PET-OMAD-S (machine-learned potential) predicts that ordered TaZrInAl₀.₅Ga₀.₅ (P4mm) ((1+1) SL) has an elastic tensor component C$_{44}$ of 90.94 GPa, a Poisson's ratio (Hill) of 0.362, a longitudinal acoustic velocity (polycrystalline average) of 4.251 km/s, a speed of sound (shear waves, polycrystal) of 1.978 km/s and a Debye temperature from elastic wave velocities of 250.5 K.

PBEsol gives PtNiCoFe (Pmm2, No. 25) (1 + 1 superlattice) a density ρ of 12.85 g cm⁻³, a mean nearest-neighbour distance of 2.552 angstrom, a lattice parameter along the a axis of 3.604 angstrom, a b-axis length of 3.642 angstrom, a cell parameter along the c axis of 7.259 angstrom and a mean nearest-neighbour (NN) distance of nickel for a coordination number of 12 of 2.565 angstrom.

GLLB-SC predicts that PNCl2 (Cmc21) (remark: doubtful) has a hole effective mass m$_h$* harmonically averaged over directions of 3.617 m₀.

PET-OMat-S (machine-learned potential) gives VGd$_2$AsO$_8$ (Pmma, No. 51) (2 + 2 superlattice) a compression modulus of 116 GPa.